Computed values

(0001)-oriented hexagonal diamond Si surface (space group No. 194), 12.7 Å layer with hydrogen surface passivation by SCAN => conduction band minimum below the vacuum level 3.77 eV
(110)-oriented Fe<sub>3</sub>NiB<sub>2</sub> surface (space group No. 42), 7.2 Å thin film by MACE-MPA-0 (machine-learned potential) => specific surface energy 2.65 J/m²
GeSi<sub>2</sub>N<sub>4</sub> (space group No. 74), neutral antisite Ge on the Si sublattice (Ge<sub>Si</sub>) (4-fold site), supercell size: 28 atoms, reference: pure elements by DFT-PBE (remark: doubtful: it includes the strain energy of another functional's geometry) => defect formation enthalpy ΔH<sub>f</sub> 2.19 eV
GaAlAsBi (space group R3m), (11-20) surface, 6.5 Å film by DFT-PBE (remark: doubtful) => average DOS within approximately ±0.2 eV of the Fermi level 0.110 states/eV per atom